Q: What does DFT-r2SCAN give for a (110) slab of ZnAu₂Y₃ in No. 123 (5.0 Å film)?
A: The surface energy σ is 1.12 J/m^2.

Task: estimate the DFT-r2SCAN result for a (10-10) slab of Hf₆Sb₂As in No. 189 (19.4 Å film).
Answer: surface energy σ 1.35 J/m^2

Task: estimate the DFT-HSE06 result for the (100) surface of Nb2Co2In in P4/mbm (7.0 Å film) (remark: doubtful: it includes the strain energy of another functional's geometry).
Answer: surface energy σ 2.24 J/m^2

Task: estimate the PET-OMat-S (machine-learned potential) result for a (101) slab of Al₅Ni₂Co₃ in No. 123 (11.1 Å film).
Answer: surface energy σ 2.45 J/m^2

Q: What does PBEsol+SOC give for the (100) surface of UFeAs2 in P4/nmm (3.9 Å film)?
A: The surface energy σ is 1.27 J/m^2.

Task: estimate the DFT-HSE06 result for a (11-20) slab of AlAuTi in No. 194 (4.4 Å film) (remark: doubtful: it includes the strain energy of another functional's geometry).
Answer: surface energy σ 1.63 J/m^2

Task: estimate the DFT-PBEsol result for a (0001) slab of Au₄Y₂Mg₃ in No. 164 (9.5 Å film).
Answer: surface energy σ 0.78 J/m^2

Task: estimate the DFT-HSE06 result for the (110) surface of TlCu3Se2 in C2/m (11.1 Å film).
Answer: surface energy σ 0.26 J/m^2

Task: estimate the SevenNet-l3i5 (machine-learned potential) result for the (11-20) surface of CsNaHgF6 in P312 (5.9 Å film).
Answer: surface energy σ 0.22 J/m^2

Q: What does DFT (LDA) give for a (001) slab of Ti₆CN₃ in No. 11 (8.3 Å film) (remark: doubtful: it includes the strain energy of another functional's geometry)?
A: The surface energy σ is 2.89 J/m^2.

Task: estimate the PET-OMAD-S (machine-learned potential) result for the (100) surface of Zr2TaGe2 in P4/mbm (6.9 Å film).
Answer: surface energy σ 2.32 J/m^2

Q: What does DFT-r2SCAN give for a (110) slab of Si₂CGe in No. 42 (4.9 Å film)?
A: The surface energy σ is 1.25 J/m^2.

Task: estimate the DFT-r2SCAN result for the (100) surface of MgAuZn2 in I4/mmm (10.1 Å film).
Answer: surface energy σ 1.08 J/m^2

Q: What does vdW-DF3-opt1 give for a (100) slab of AuPtMg₂Ba in No. 107 (4.4 Å film) (remark: doubtful: it includes the strain energy of another functional's geometry)?
A: The surface energy σ is 0.90 J/m^2.

Task: estimate the DFT-r2SCAN result for a (001) slab of Pt₅P₂ in No. 15 (3.7 Å film).
Answer: surface energy σ 1.45 J/m^2

Q: What does DFT-HSE06 give for a (010) slab of AgNiSr₃ in No. 12 (8.2 Å film) (remark: doubtful: it includes the strain energy of another functional's geometry)?
A: The surface energy σ is 0.49 J/m^2.

Task: estimate the DFT-HSE06 result for a (110) slab of VRb₂F₂Cl₄ in No. 12 (22.4 Å film).
Answer: surface energy σ 0.06 J/m^2

Q: What does DFT-r2SCAN give for a (10-10) slab of Ni₂BaGe in No. 194 (3.6 Å film)?
A: The surface energy σ is 1.37 J/m^2.

Q: What does PET-OMat-S (machine-learned potential) give for the (10-10) surface of LuPtSn in P-62m (12.8 Å film)?
A: The surface energy σ is 1.16 J/m^2.

Q: What does DFT-r2SCAN give for a (101) slab of Ga₃NbZr₄ in No. 140 (11.7 Å film)?
A: The surface energy σ is 1.90 J/m^2.

Q: What does DFT-HSE06 give for a (100) slab of ZnCu₅Au₄ in No. 12 (13.4 Å film) (remark: doubtful: it includes the strain energy of another functional's geometry)?
A: The surface energy σ is 1.18 J/m^2.

Q: What does DFT-HSE06 give for a (100) slab of La₄GeSb in No. 11 (12.2 Å film) (remark: doubtful: it includes the strain energy of another functional's geometry)?
A: The surface energy σ is 1.02 J/m^2.

Task: estimate the DFT-r2SCAN result for a (110) slab of gallium vanadate in No. 63 (13.8 Å film).
Answer: surface energy σ 2.21 J/m^2

Task: estimate the DFT-HSE06 result for the (11-20) surface of InTeS2 in R-3m (7.5 Å film) (remark: doubtful: it includes the strain energy of another functional's geometry).
Answer: surface energy σ 0.27 J/m^2